## AlSrBO4 in P63
r2SCAN meta-GGA results
ρ_calc: 3.82 g/cm3
cohesive energy (E_coh): 6.37 eV atom⁻¹

## B4C in Cm
diffusion Monte Carlo on cohesion (with LDA's fixed nodes) results
DMC cohesive energy: 6.48 eV atom⁻¹
measured: B4C (R-3m): cohesive energy = 3020 kJ/mol

## sodium chromium hydride NaCrH4 in P21
r2SCAN meta-GGA results
ρ_calc: 2.23 g/cm3
formation energy with respect to competing phases: 64 meV atom⁻¹
cohesive energy (E_coh): 2.40 eV atom⁻¹

## cesium lanthanum fluoride Cs3LaF6 in R-3
r2SCAN meta-GGA results
calculated E_gap: 6.54 eV